First-principles data

Calculations on the neutral V_Cd defect (site 1 of 3) in Cd₃Zn₃STe₅ (#1) (24-atom host supercell, chemical potentials taken from the elemental phases) with MACE-MPA-0 (machine-learned potential) yield a defect formation enthalpy ΔHf of 1.93 eV.
Calculations on the neutral V_F defect (site 2 of 3) in AgHgF₆ (#2) (32-atom host supercell, chemical potentials taken from the elemental phases) with DFT (LDA) (remark: doubtful: it includes the strain energy of another functional's geometry) yield a defect formation enthalpy ΔHf of 1.44 eV.